Computed values

Task: estimate the DFT (r2SCAN) result for Li3TiIn4 (P4/mmm).
Answer: volume 19.0 Å³/atom

Q: What does r²SCAN+U give for CrO4Ta (C2/m, no. 12)?
A: The net magnetic moment is 0.00 μB/atom.